When 2H-phase MoTe₂ (P63/mmc) with 6.25% substitution of P for Te (dopant density 1.6×10²¹ cm⁻³) (bulk layered crystal, periodic array of neutral dopants, at the undoped r2SCAN+rVV10 lattice) is calculated with r²SCAN+rVV10 (remark: not checked against measurements), the average linear lattice strain if the cell were allowed to relax is -0.654 %, the strain along the c axis if the cell were allowed to relax is -1.496 %, the eigenstrain perpendicular to the c axis is -0.234 %, the solute lattice expansion coefficient (linear strain per solute number density) is -4.03 Å^3 and the calculated energy gap change attributable purely to doping-induced lattice strain is -0.072 eV.
When SiGe (F-43m) with In on 0.926% of the Ge sites (2.2×10²⁰ cm⁻³) (ordered alloy, periodic array of neutral dopants, at the undoped r2SCAN lattice) is calculated with DFT-r2SCAN (remark: not checked against measurements), the average linear lattice strain if the cell were allowed to relax is 0.076 %, the solute lattice expansion coefficient (linear strain per solute number density) is 3.52 Å^3 and the calculated energy gap change attributable purely to doping-induced lattice strain is 0.004 eV.
When SiGe (F-43m) with Al on 6.25% of the Ge sites (1.5×10²¹ cm⁻³) (ordered alloy, periodic array of neutral dopants, at the undoped r2SCAN lattice) is calculated with DFT-r2SCAN (remark: not checked against measurements), the average linear lattice strain if the cell were allowed to relax is 0.165 %, the solute lattice expansion coefficient (linear strain per solute number density) is 1.13 Å^3 and the calculated energy gap change attributable purely to doping-induced lattice strain is 0.008 eV.